First-principles data

Calculations on Sn$_6$As$_5$P (Cm, No. 8) with HSE06 (remark: doubtful: it includes the strain energy of another functional's geometry) yield an energy of mixing ΔE$_{mix}$ (reference states: SnP and SnAs, both in space group C2/m) of 0.998 meV per atom.